Computed values

hybrid DFT (HSE06) gives FeSi-type RuSi (remark: without LO-TO splitting) a highest phonon wavenumber at q = 0 (without LO–TO splitting) of 459 cm^-1.
MACE-MPA-0 (machine-learned potential) gives CuHfIr2 [P4/mmm] (remark: without LO-TO splitting) a highest phonon wavenumber at q = 0 (without LO–TO splitting) of 206 cm^-1.